r2SCAN gives the (0001) surface of TcCo2Ga4 (R-3m) (remark: on (0001), next to Co) a DFT-r2SCAN reaction barrier for CH4 dissociation starting from the free molecule and clean surface of 1.061 eV and a r²SCAN transition state energy for dissociative chemisorption of CH4 of 1.06 eV.

r2SCAN gives a (110) slab of tetragonal Cr3MnGa2 (P4mm, no. 99) (remark: on (110), next to Cr) a DFT-r2SCAN reaction barrier for CH4 dissociation starting from the free molecule and clean surface of 1.268 eV, a r2SCAN dissociative adsorption energy of CH4 (adjacent fragments) of 0.50 eV and a r²SCAN transition state energy for dissociative chemisorption of CH4 of 1.27 eV.

r2SCAN gives a (101) slab of marcasite-type copper diselenide (remark: on (101), C next to Cu, H to Cu and Se) a DFT-r2SCAN reaction barrier for CH4 dissociation starting from the free molecule and clean surface of 2.03 eV, an energy barrier for CH4 dissociation from the molecularly adsorbed state (r²SCAN) of 2.10 eV and a r²SCAN transition state energy for dissociative chemisorption of CH4 of 2.03 eV.

r2SCAN gives a (001) slab of tetragonal ordered YTe0.8Se0.2 (I4/m, no. 87) (remark: on (001), next to Y) a DFT-r2SCAN reaction barrier for CH4 dissociation starting from the free molecule and clean surface of 1.234 eV, an energy barrier for CH4 dissociation from the molecularly adsorbed state (r²SCAN) of 1.39 eV and a r²SCAN transition state energy for dissociative chemisorption of CH4 of 1.23 eV.

r2SCAN gives a (11-21) slab of hexagonal YHgIn (P-62m, no. 189) (remark: on the HgIn side of (11−21), C next to Y, H to In and Y) a DFT-r2SCAN reaction barrier for CH4 dissociation starting from the free molecule and clean surface of 0.95 eV, an energy barrier for CH4 dissociation from the molecularly adsorbed state (r²SCAN) of 1.23 eV, a r²SCAN transition state energy for dissociative chemisorption of CH4 of 0.95 eV and a r2SCAN dissociative adsorption energy of CH4 (adjacent fragments) of 0.26 eV.

r2SCAN gives a (110) slab of CsCl-type RhIn (Pm-3m, no. 221) (remark: on (110), next to Rh) a DFT-r2SCAN reaction barrier for CH4 dissociation starting from the free molecule and clean surface of 0.87 eV, a r²SCAN transition state energy for dissociative chemisorption of CH4 of 0.87 eV and a r2SCAN dissociative adsorption energy of CH4 (adjacent fragments) of 0.47 eV.

r2SCAN predicts that a (010) slab of orthorhombic CuGeAsS (Pca21, no. 29) (remark: on (010), C next to Cu, H to Cu and S) has a DFT-r2SCAN reaction barrier for CH4 dissociation starting from the free molecule and clean surface of 2.185 eV, an energy barrier for CH4 dissociation from the molecularly adsorbed state (r²SCAN) of 2.27 eV and a r²SCAN transition state energy for dissociative chemisorption of CH4 of 2.18 eV.

r2SCAN gives the (010) surface of Fe3Al2Si3 (P-1) (remark: on (010), next to Fe) a DFT-r2SCAN reaction barrier for CH4 dissociation starting from the free molecule and clean surface of 0.542 eV and a r²SCAN transition state energy for dissociative chemisorption of CH4 of 0.54 eV.

r2SCAN predicts that a (111) slab of tetragonal MgTiGa2 (P4/mmm, no. 123) (remark: on (111), next to Ti) has a DFT-r2SCAN reaction barrier for CH4 dissociation starting from the free molecule and clean surface of 1.002 eV and a r²SCAN transition state energy for dissociative chemisorption of CH4 of 1.00 eV.

r2SCAN gives the (110) surface of PrNi5B2 (P4/mmm) (remark: on the Ni side of (110), next to Ni) a DFT-r2SCAN reaction barrier for CH4 dissociation starting from the free molecule and clean surface of 0.07 eV, an energy barrier for CH4 dissociation from the molecularly adsorbed state (r²SCAN) of 0.37 eV and a r²SCAN transition state energy for dissociative chemisorption of CH4 of 0.07 eV.

r2SCAN gives the (132) surface of Ga5As3Te3 (Pmm2) (remark: on the Te side of (132), C next to Ga, H to As) a DFT-r2SCAN reaction barrier for CH4 dissociation starting from the free molecule and clean surface of 1.468 eV, an energy barrier for CH4 dissociation from the molecularly adsorbed state (r²SCAN) of 1.53 eV and a r²SCAN transition state energy for dissociative chemisorption of CH4 of 1.47 eV.

r2SCAN predicts that a (301) slab of tetragonal Cu8Sn (I4/mmm, no. 139) (remark: on (301), next to Cu) has a DFT-r2SCAN reaction barrier for CH4 dissociation starting from the free molecule and clean surface of 1.377 eV, an energy barrier for CH4 dissociation from the molecularly adsorbed state (r²SCAN) of 1.44 eV, a r²SCAN transition state energy for dissociative chemisorption of CH4 of 1.38 eV and a r2SCAN dissociative adsorption energy of CH4 (adjacent fragments) of 0.49 eV.

r2SCAN predicts that a (111) slab of cubic Ba2NiWO6 (barium nickel tungstate) (Fm-3m, no. 225) (remark: on (111), C next to Ba and Ni, H to Ba, Ni and O) has a DFT-r2SCAN reaction barrier for CH4 dissociation starting from the free molecule and clean surface of 1.08 eV, an energy barrier for CH4 dissociation from the molecularly adsorbed state (r²SCAN) of 1.21 eV and a r²SCAN transition state energy for dissociative chemisorption of CH4 of 1.08 eV.

r2SCAN gives a (001) slab of tetragonal Ca5Zn3 (I4/mcm, no. 140) (remark: on (001), next to Ca) a DFT-r2SCAN reaction barrier for CH4 dissociation starting from the free molecule and clean surface of 1.155 eV, a r2SCAN dissociative adsorption energy of CH4 (adjacent fragments) of -0.57 eV and a r²SCAN transition state energy for dissociative chemisorption of CH4 of 1.16 eV.

r2SCAN gives the (111) surface of LiRhGa2 (Fm-3m) (remark: on (111), C nearest to Ga, H to Ga, Li and Rh) a DFT-r2SCAN reaction barrier for CH4 dissociation starting from the free molecule and clean surface of 1.67 eV, an energy barrier for CH4 dissociation from the molecularly adsorbed state (r²SCAN) of 1.79 eV and a r²SCAN transition state energy for dissociative chemisorption of CH4 of 1.67 eV.

r2SCAN predicts that a (0001) slab of hexagonal Zr5Sn3Si (P63/mcm, no. 193) (remark: on (0001), next to Zr) has a DFT-r2SCAN reaction barrier for CH4 dissociation starting from the free molecule and clean surface of 0.163 eV, an energy barrier for CH4 dissociation from the molecularly adsorbed state (r²SCAN) of 0.49 eV, a r²SCAN transition state energy for dissociative chemisorption of CH4 of 0.16 eV and a r2SCAN dissociative adsorption energy of CH4 (adjacent fragments) of -0.82 eV.

r2SCAN gives the (210) surface of wurtzite-stannite Cu2CdGeS4 (Pmn21) (remark: on (210), C next to Ge, H to Ge and S) a DFT-r2SCAN reaction barrier for CH4 dissociation starting from the free molecule and clean surface of 1.69 eV, an energy barrier for CH4 dissociation from the molecularly adsorbed state (r²SCAN) of 1.86 eV and a r²SCAN transition state energy for dissociative chemisorption of CH4 of 1.69 eV.

r2SCAN gives a (001) slab of tetragonal ScTiGe (I4/mmm, no. 139) (remark: on (001), C next to Sc, H to Ge and Sc) a DFT-r2SCAN reaction barrier for CH4 dissociation starting from the free molecule and clean surface of 1.213 eV, an energy barrier for CH4 dissociation from the molecularly adsorbed state (r²SCAN) of 1.36 eV and a r²SCAN transition state energy for dissociative chemisorption of CH4 of 1.21 eV.

r2SCAN gives the (100) surface of Y2Ge (Pnma) (remark: on the second side of (100), next to Y) a DFT-r2SCAN reaction barrier for CH4 dissociation starting from the free molecule and clean surface of 0.425 eV, an energy barrier for CH4 dissociation from the molecularly adsorbed state (r²SCAN) of 0.74 eV, a r²SCAN transition state energy for dissociative chemisorption of CH4 of 0.43 eV and a r2SCAN dissociative adsorption energy of CH4 (adjacent fragments) of -1.45 eV.

r2SCAN predicts that a (102) slab of tetragonal Cu2MgGeTe4 (I-42m, no. 121) (remark: on (102), C next to Ge, H to Ge and Te) has a DFT-r2SCAN reaction barrier for CH4 dissociation starting from the free molecule and clean surface of 1.763 eV, an energy barrier for CH4 dissociation from the molecularly adsorbed state (r²SCAN) of 1.85 eV and a r²SCAN transition state energy for dissociative chemisorption of CH4 of 1.76 eV.

r2SCAN predicts that a (010) slab of orthorhombic Ba3Zn4 (Cmcm, no. 63) (remark: on (010), C next to Ba, H to Ba and Zn) has a DFT-r2SCAN reaction barrier for CH4 dissociation starting from the free molecule and clean surface of 1.129 eV, a r2SCAN dissociative adsorption energy of CH4 (adjacent fragments) of 0.16 eV and a r²SCAN transition state energy for dissociative chemisorption of CH4 of 1.13 eV.